We ran PBE on strontium titanium trioxide (space group No. 194) and found that its a is 5.626 angstrom, its c is 13.86 angstrom, its theoretical density is 4.810 g/cc, its avg. NN distance rNN is 2.101 angstrom, its shortest Sr–neighbor distance in the first coordination shell is 2.659 angstrom and its longest Sr bond length in the first coordination shell is 2.831 angstrom. In the lab, SrTiO3 (Pm-3m) shows a density of 5.13 g/cm³ (synthetic).
We ran PBE on magnesium monosulfide (space group No. 186) and found that its E_f is -1.43 eV atom⁻¹. In experiments on MgS (Fm-3m), the formation enthalpy is -347 kJ/mol, or -1.8 eV/atom (298 K).
When HfZrTaN3 (space group P3m1) (at 5 GPa) is calculated with PBE, the volume change is -1.730 %.
We ran PBE+D3 on GaAlP2 (space group P3m1) (remark: without LO-TO splitting) and found that its ω_max(Γ) is 434 cm⁻¹.
We ran PBEsol on rhombohedral LaAlO3 (space group R-3c) (+0.75% uniaxial strain along [11-20]) and found that its average transverse strain is -0.211 %.
We ran r2SCAN on Ba2CaTi3O9 (space group No. 65) and found that its E_f is -3.39 eV atom⁻¹.
When PAsO4 (space group No. 63) is calculated with r2SCAN+D3(BJ)-ATM, the electron band mass is 0.58 m0.
We ran r2SCAN on Co7Ni (space group No. 25) and found that its density of electronic states g(E) within roughly 0.2 eV on either side of the Fermi level is 0.783 states/eV per atom, its near-EF spin polarization is -69.49 % and its maximum local spin moment is 1.838 μ_B.